| Compound | Symmetry | Case | Method | Remark | Result |
|---|---|---|---|---|---|
| Fe$_{4}$GaZn | C2/m | - | PET-OMat-S (machine-learned potential) | - | formation energy from the elements -0.06 eV per atom |
| HfInMg$_{2}$ | P4/mmm | W atom occupying a Hf lattice site ($\mathrm{W_{Hf}}$), 1 in 8 | BEEF-vdW | - | substitutional energy 2.01 eV |
| Bi2Sb2S3Te3 | C2/m | neutral Te vacancy (6-fold site), 30-atom cell, from the pure elements | HSE06+D3(BJ) | doubtful: it includes the strain energy of another functional's geometry | E$_{f}$ 2.26 eV |
| Cu$_{4}$IrNi | P4/mmm | - | r2SCAN meta-GGA | - | a 2.596 Å; unit-cell parameter c 10.54 Å; density 11.80 g/cm^3; mean distance to the closest neighbouring atom 2.504 Å; min. internuclear distance 2.462 Å |
| Nb$_{5}$S$_{4}$ | I4/m | Te atom occupying a S lattice site ($\mathrm{Te_{S}}$), 1 in 12 | r2SCAN meta-GGA | - | substitutional energy 1.67 eV |
| AgAlS$_{2}$(100) | Pna2$_{1}$ | 9.9 Å film | optB88-vdW | - | IP 6.08 eV |
| NaZnAsO₄ | I4̄, tetragonal | - | r2SCAN meta-GGA | - | a 5.076 Å; unit-cell parameter c 7.761 Å; density 3.775 g/cm^3; mean distance to the closest neighbouring atom 1.831 Å; min. internuclear distance 1.701 Å |
| Ag$_{3}$In$_{7}$Sn$_{2}$ | P3m1 | neutral Sn antisite on the In site ($\mathrm{Sn_{In}}$) (site 2 of 7), 36-atom cell | N12 | - | DOS near E$_{F}$ (about ±0.4 eV) 0.395 states/eV per atom |